compound  symmetry  system  method  remark  result
cubic HfO8W2(100) surface  -  2 O termination above O and W  r²SCAN  -  filled surface states above valence top 0.83 eV; empty surface states below conduction bottom 0.12 eV; tensile surface stress averaged over directions 0.6 N/m
monoclinic Ba2CaSe4Sn  No. 10  neutral calcium monovacancy, calcium chemical potential at its upper limit  r2SCAN+rVV10  -  formation energy 6.01 eV
monoclinic AsSbSnZn  No. 9  arsenic monovacancy  r2SCAN+rVV10 with HSE06 band edges  -  transition level above valence band (0/-1) 0.01 eV; transition level below conduction band (0/-1) 0.50 eV
chalcopyrite AlAs2In  -  aluminum monovacancy, at the allowed chemical potentials that minimize its formation energy  r2SCAN+rVV10 with HSE06 band edges  further charges may be stable  formation energy with Fermi level at valence band top (charge +1) 1.90 eV; formation energy with Fermi level at valence band top (charge 0) 3.04 eV; formation energy with Fermi level at valence band top (charge -1) 3.77 eV; formation energy with Fermi level at valence band top (charge -2) 4.35 eV; formation energy with Fermi level at valence band top (charge -3) 5.52 eV
tetragonal CCoY(001) surface  No. 131  half a plane of Y termination above CoC  r²SCAN  -  tensile surface stress averaged over directions 0.9 N/m
SrPdTeO6  P312  (11-20) surface, ending in half a plane of O over half a plane of O and O, from the bulk band edges  r²SCAN  -  ionization potential 7.32 eV
zinc-blende GeSi  -  substitutional iron on the silicon site  r2SCAN with HSE06 band edges  further charges may be stable  unpaired electrons (charge 0) 4; unpaired electrons (charge -1) 3
hexagonal CrGeNb  No. 189  isolated Ru impurity  r²SCAN  it replaces Cr; with a chemical potential of 0.0 eV for the replaced atom  heat of solution from its element -0.31 eV